Simulation summary

| Compound | Space group | System | Functional | Remark | Result |
|---|---|---|---|---|---|
| SiTe | Cmc21 | Cmc2₁ starting structure | vdW-DF | - | volume per atom 31.7 Å^3/atom |
| Zn3Al2Se6 | R3 | - | PBEsol0 | - | calculated lowest direct bandgap 3.357 eV |
| Sn3NbN | Pm-3m | - | WC | - | volume per atom 19.0 Å^3/atom |
| Li7Mn5O12 | P2/m | - | OFR2 | - | density of states within about 0.4 eV of the Fermi energy 0.231 states/eV per atom; spin polarization near the Fermi level -98.97 %; maximum spin magnetic moment on a single atom 2.317 μB |
| NaGaTe2 | P-4m2 | +1% equibiaxial strain in (001), other strain components zero | HLE17 | - | calculated lowest direct bandgap 0.838 eV |
| Ta2Nb4As3N3 | Cm | - | PET-OMAD-S (machine-learned potential) | - | G_H 126.8 GPa; isotropic Young's modulus in the Voigt–Reuss–Hill (VRH) scheme 320.9 GPa; polycrystalline Poisson's ratio ν (Hill average) 0.265; polycrystalline P-wave velocity 6.313 km/s; shear sound speed (polycrystalline) 3.568 km/s; θ_D from elastic constants 491.4 K |
| HfSb | P4/nmm | - | r2SCAN | - | calculated electronic band gap 0.00 eV |
| PbBi2O6 | P-31m | - | RPA@r2SCAN | - | formation energy from the elements -0.98 eV/atom |
| In2GaSbN4 | Amm2 | - | PET-OMat-S (machine-learned potential) | - | volume per atom 15.2 Å^3/atom |
| Fe5Co2Ni5 | C2/m | - | r2SCAN | - | magnetic moment 1.79 μB per atom |
| OsSe4 | C2/m | - | PET-OMat-S (machine-learned potential) | - | volume per atom 22.0 Å^3/atom |
| Sn5S2Se2Te | R3m | -0.8% (10-10) biaxial strain | HSE06 | doubtful: the cells may differ in a second way, such as a distortion that only some of them made, so their differences needn't come from the stated change | calculated electronic band gap 0.17 eV |